Calculated properties

When Mo(PF3)4(ads) → Mo(PF3)3(ads) + PF3(ads) on Mo3Si(110) with Si termination is calculated with rev-vdW-DF2, the stretched Mo-P bond length in the TS geometry (bond breaking) is 3.40 Å, the magnitude of the imaginary frequency at the transition state in the rigid-slab approximation is 68 cm-1, the Bader charge on the adsorbate in the transition state (net) is -0.33 e and the ΔE_ZPE‡ for the forward reaction is -0.06 eV.

We ran rev-vdW-DF2 on the Mo(PF2)(PF3)2* fragmentation step giving Mo(PF3)2* + PF2* on an Mo(110) slab and found that its stretched Mo-P bond length in the TS geometry (bond breaking) is 2.92 Å, its magnitude of the imaginary frequency at the transition state in the rigid-slab approximation is 85 cm-1, its Bader charge on the adsorbate in the transition state (net) is -1.05 e and its ΔE_ZPE‡ for the forward reaction is -0.01 eV.